Calculated properties

- Ag3Cr7O12 in P6_3/mcm: r2SCAN+U heat of formation -1.9 eV/atom
- Cs2KSc(BO3)2 in P2_1, temperature: 300: Boltzmann equation in the hybrid HSE06 average κL at 300 K (HSE06, BTE) 0.62 W/mK, HSE06-BTE phonon thermal conductivity at 300 K, minimised over all directions 0.52 W/mK, lattice thermal conductivity anisotropy ratio κ_max/κ_min at 300 K (BTE, HSE06) 1.35, mean ratio of phonon linewidth to phonon frequency at 300 K from the Boltzmann equation with HSE06 force constants 5.94 %, wave-like tunneling fraction of κL at 300 K from the Boltzmann transport equation with HSE06 39.34 %
- MgGeTe2(11-26) surface in R-3m: r2SCAN+rVV10 specific surface energy 0.5 J/m²
- Nd8Th in I4/mmm: r2SCAN Allen-Dynes logarithmic average frequency ωln calculated with the r2SCAN functional 7.3 meV, defect-free London length λL with the r2SCAN functional 75 nm, ξ_clean (r²SCAN) 48 nm, r2SCAN superconducting gap anisotropy on the Fermi surface 20 %, λ⟨ω²⟩ (r2SCAN) 67 meV²
- Sc2CuN in P4/nmm: r2SCAN heat of formation -1.2 eV/atom
- TaAlC2 in I-42d: r2SCAN compression modulus 178 GPa
- DyCoGa5 in P4/mmm: r2SCAN G-modulus 63 GPa, Young's modulus E 155 GPa
- ScMgAu2 in P4/mmm: r2SCAN electrical resistivity of a square nanowire 8 nm wide at 300 K (r2SCAN) 16.9 uOhm cm